Computed values

Formula  Symmetry  System  Method  Remark  Result  measured
NOTa (001) surface  C2/m  19.2 Å thick film  DFT-PBE  -  VBM depth below vacuum 5.9 eV  -
S4TaW  Cm  -  r²SCAN+rVV10  -  volume per atom 19 Å³/atom  -
α-MoO3  Pnma  -  GLLB-SC  -  me* 1.09 mₑ  -
Mn2Fe3  Fmmm  (010) surface, 7.8 Å film  PET-OMat-S (machine-learned potential)  -  surface formation energy 2.4 J/m²  -
La3LuO6  Cm  -  SevenNet-l3i5 (machine-learned potential)  -  lowest optical phonon frequency at Γ (imaginary shown as negative) 64.54 1/cm  -
Li2Mg4NiPt  R-3m  V_Li^{0} defect, calculated in a cell of 32 atoms  DFT (LDA)  -  N(E) within ~0.4 eV of EF 0.415 states/eV per atom  -
B6P (boron subphosphide)  R-3m  -  SCAN  doubtful: it includes the strain energy of another functional's geometry  formation energy from the elements -0.3 eV atom⁻¹  formation enthalpy = -129.7 kJ/mol (298 K, from white phosphorus; uncertainty up to 25 kcal/mol; assumed Debye temperature used, vapour equilibrium)
AsBIn2P2 (100) surface  I-4m2  5.7 Å thick film  PET-MAD-S 1.6 (machine-learned potential)  -  surface formation energy 0.6 J/m²  -
Ge3NiPt2Ti3  I-4m2  -  DFT-PBE  -  harmonic mean of the directional hole effective masses 0.736 mₑ; G_Hill 64.64 GPa; Hill-averaged Young's modulus 169.3 GPa; elastic constant C11 238.3 GPa; elastic constant C12 79.72 GPa  -
SiC (silicon carbide)  Ama2  (100) face, 8.6 Å thick film  optB86b-vdW  -  VBM depth below vacuum 5.2 eV  SiC (cubic, F-43m): ionisation energy = 7 eV (photoemission threshold)
TiSi (titanium monosilicide)  Cmmm  Bi_Si defect, 1 out of 16  DFT (r2SCAN)  -  N(E) within ~0.4 eV of EF 0.587 states/eV per atom  -
Co2Li  P63/mmc  -  DFT-PBE  -  N(E) within ~0.4 eV of EF 0.992 states/eV per atom; spin polarization near the Fermi level -63.16 %; largest single-site spin moment (m_max) 1.650 μ_B  -
GaAlN2  P3m1  (11-20) surface, 7.9 Å film  DFT (LDA)  doubtful: it includes the strain energy of another functional's geometry  surface formation energy 2.2 J/m²  -
ordered TiSi0.5Ge0.5  C2/m  -  DFT-PBEsol  -  shortest interatomic distance d_min 2.569 Å  -
ordered Hf0.5Ti0.5S2  P21212  -  SevenNet-l3i5 (machine-learned potential)  -  volume per atom 21 Å³/atom  -
RuO2 (ruthenium(IV) oxide)  P42/mnm  F_O defect, 1 out of 16  RPBE  doubtful: it includes the strain energy of another functional's geometry  energy of substitution -0.6 eV  -
CGeSi2 (100) surface  Pmn21  6.8 Å thick film  DFT-PBE  doubtful: it includes the strain energy of another functional's geometry  surface formation energy 1.1 J/m²  -
AlGaSr (11-20) surface  P-6m2  6.6 Å thick film  DFT (LDA)  -  N(E) within ~0.2 eV of EF 1.044 states/eV per atom  -
ordered MoS0.5Te1.5  Pmc21  nanosheet, number of layers: 1  rev-vdW-DF2  doubtful  VBM depth below vacuum 4.9 eV  -
Ni8GeSi3  Pm  neutral Si vacancy (site 3 of 3), 24-atom cell  DFT (r2SCAN)  doubtful: the average over energy may be far from the value at the Fermi level itself, and can even change the other way  N(E) within ~0.4 eV of EF 0.479 states/eV per atom  -
ordered W0.5Mo0.5Se2  Pmma  nanosheet, 3L  DFT (r2SCAN)  -  VBM depth below vacuum 5.1 eV  -
CNNb2  P3m1  V_Nb^{0} defect (next to 3 C and 1 N), 36-site supercell, all Δμ = 0 relative to the elemental phases  DFT-PBEsol  -  E_f 3.6 eV  -
Mo4NbS12Zr  Cm  -  PBE+D3(BJ)  -  mean nearest-neighbour (NN) distance of niobium for a coordination number of 6 2.454 Å; mean nearest-neighbour (NN) distance of zirconium for a coordination number of 6 2.530 Å  -
L12 ScIn3  Pm-3m  -  DFT-PBEsol  -  formation energy from the elements -0.4 eV atom⁻¹  -